First-principles data

[PBEsol] orthorhombic Al2 Ta1 Ti1 (space group Pmmm), niobium substituting for tantalum, site fraction 1/8: ΔE_sub = -0.16 eV